Simulation summary

| Crystal | Symmetry | Theory | Result |
|---|---|---|---|
| Ta3B2P | #194 | r2SCAN | interband ε2 (3 eV) 17; interband ε2 (5 eV) 11 |
| Sc2TiO5 | #62 | r2SCAN | formation energy -3.63 eV per atom |
| Ca8Au2Sn | #12 | r2SCAN | formation energy -0.50 eV per atom |
| FeNi2InN | P4/mmm | r2SCAN | resistivity times mean free path along worst axis 29.8 ×10⁻¹⁶ Ω m²; spin polarisation of current 14 % |
| Co2TeSeBr2 | #25 | r2SCAN+rVV10 | electrons per atom (filled shells, Co 3d) 7.8; band centre from the Fermi level (filled shells, Co 3d) -1.58 eV; electrons per atom (filled shells, Te 5s) 1.8; band centre from the Fermi level (filled shells, Te 5s) -11.74 eV; electrons per atom (filled shells, Te 5p) 4.1; band centre from the Fermi level (filled shells, Te 5p) -3.60 eV |
| RbTiSnCl6 | C2 | HSE06 | sizes of the largest moments within atomic spheres (Ti) 0.82 μB |
| BaSr(CN2)Cl2 | Cm | r2SCAN + spin-orbit coupling | valence spin splitting 0.00 meV; conduction spin splitting 0.00 meV |
| Hf4Cu2Zn5 | #10 | r2SCAN | nearest neighbours (Cu–Cu) 2.46 Å; nearest neighbours (Cu–Zn) 2.54 Å; nearest neighbours (Zn–Zn) 2.56 Å; nearest neighbours (Hf–Cu) 2.68 Å |